{"formula": "tetragonal CeTaN3", "sg": "P4mm, #99", "xc": "DFT-r2SCAN", "density [g/cm³]": 8.52, "cohesive energy [eV/atom]": 6.71}
{"formula": "monoclinic Rh3Te4", "sg": "C2/m, #12", "xc": "r2SCAN+rVV10", "density [g/cm³]": 8.89, "energy above competing phases [meV/atom]": 2, "cohesive energy [eV/atom]": 4.36, "states at Fermi level [per eV per atom]": 0.41}
{"formula": "rhombohedral Bi2MgI2", "sg": "R-3m, #166", "xc": "r2SCAN+rVV10", "density [g/cm³]": 6.25, "energy above competing phases [meV/atom]": 49, "cohesive energy [eV/atom]": 2.65}
{"formula": "tetragonal LiAlSi", "sg": "P4/nmm, #129", "xc": "DFT-r2SCAN", "density [g/cm³]": 1.93, "cohesive energy [eV/atom]": 3.46, "states at Fermi level [per eV per atom]": 0.081}
{"formula": "Li2MgSiO4", "sg": "P21/c", "xc": "DFT-r2SCAN", "density [g/cm³]": 2.59, "energy above competing phases [meV/atom]": -20, "cohesive energy [eV/atom]": 5.43}
{"formula": "monoclinic AgZnInSe3", "sg": "Cm, #8", "xc": "r2SCAN+rVV10", "density [g/cm³]": 5.64, "energy above competing phases [meV/atom]": 18, "cohesive energy [eV/atom]": 3.19}
{"formula": "Zn2Ge3P4", "sg": "I41/amd", "xc": "DFT-r2SCAN", "density [g/cm³]": 4.30, "cohesive energy [eV/atom]": 3.34, "states at Fermi level [per eV per atom]": 0.037}
{"formula": "tetragonal ThBiPo", "sg": "P4/nmm, #129", "xc": "r2SCAN+rVV10", "density [g/cm³]": 11.07, "energy above competing phases [meV/atom]": 160, "cohesive energy [eV/atom]": 4.52, "states at Fermi level [per eV per atom]": 0.31}
{"formula": "tetragonal Li2HgSiTe4", "sg": "I-42m, #121", "xc": "r2SCAN+rVV10", "density [g/cm³]": 5.22, "energy above competing phases [meV/atom]": 8, "cohesive energy [eV/atom]": 2.87}
{"formula": "rhombohedral MgMo3N4", "sg": "R-3m, #166", "xc": "DFT-r2SCAN", "density [g/cm³]": 7.79, "energy above competing phases [meV/atom]": 36, "cohesive energy [eV/atom]": 5.49, "states at Fermi level [per eV per atom]": 0.25}
{"formula": "tetragonal K2LaF5", "sg": "P4/mmm, #123", "xc": "r2SCAN+rVV10", "density [g/cm³]": 3.60, "cohesive energy [eV/atom]": 4.98}
{"formula": "Sc3Be2Si2As", "sg": "P-6m2", "xc": "r2SCAN+rVV10", "density [g/cm³]": 3.57, "energy above competing phases [meV/atom]": 86, "cohesive energy [eV/atom]": 4.94, "states at Fermi level [per eV per atom]": 0.39}
{"formula": "monoclinic LaThO2(IO4)", "sg": "Pc, #7", "xc": "r2SCAN+D4", "density [g/cm³]": 7.36}
{"formula": "rhombohedral Ra2PdZrO6", "sg": "R3m, #160", "xc": "DFT-r2SCAN", "density [g/cm³]": 8.08, "energy above competing phases [meV/atom]": 1, "cohesive energy [eV/atom]": 5.54}
{"formula": "Ca2RhH6", "sg": "Fm-3m", "xc": "DFT-r2SCAN", "density [g/cm³]": 3.38, "energy above competing phases [meV/atom]": -7, "cohesive energy [eV/atom]": 3.27, "states at Fermi level [per eV per atom]": 0.15}
{"formula": "monoclinic Bi2Sn3Se6", "sg": "C2/m, #12", "xc": "r2SCAN+rVV10", "density [g/cm³]": 6.61, "energy above competing phases [meV/atom]": 39, "cohesive energy [eV/atom]": 3.30, "states at Fermi level [per eV per atom]": 0.01, "lab value": "Bi2Sn3Se6 (orthorhombic): density 6.883 g/cm³ (calculated from X-ray cell)"}